Simulation summary

formula	space group	case	method	remark	result	lab value
zinc silicate-IV	-	Ru on the Si site (Ru_{Si})	r2SCAN, against HSE06's band edges	-	donor transition level below the conduction band minimum 1.91 eV; acceptor ionisation energy (EA − EV) 3.99 eV; depth of the deepest CTL from the closest band edge 1.91 eV	-
Th2Tl(101)	I4/mcm, #140	-	PBEsol	-	surface energy σ 1.19 J/m2	-
Sr3Au8Sn3	Pnnm, #58	-	r2SCAN	-	shear modulus μ 23 GPa; Young's modulus 61 GPa	-
Ti2FeRu2Rh3B2	Pbam, #55	-	r2SCAN	the magnetic order is undecided	largest site-resolved magnetic moment 3.39 Bohr magnetons; saturation magnetization 0.42 T; spin polarization ratio at the Fermi energy (absolute value) 33 %; FM stabilisation energy against the most favourable competing order 3 meV per magnetic atom	Ti2FeRu2Rh3B2 (P4/mbm): saturation moment per atom = 0.22 μB (5 K, at 7 T)